{"compound": "HZO (HfZrO4)", "space_group": "Pc, monoclinic", "system": "defect pair of a W-for-Hf substitution and a Zr-site vacancy, polar orthorhombic phase, Hf and Zr in alternate (001) planes, charge -3, spin 1/2, about C1 symmetry, nucleus: W with 7 O at 1.77 to 2.50 Å, part of the defect and with the most spin", "method": "DD-PBE0 on HSE06 geometries", "remark": "transition-metal guests' couplings missed their lab check; much of the isotropic part may be the PAW potential's error; the PAW potential made test molecules' isotropic parts too large; the orbital term is left out, and may be large; the isotropic part lacks core polarization", "isotropic hyperfine parameter a for ¹⁸³W [MHz]": -178}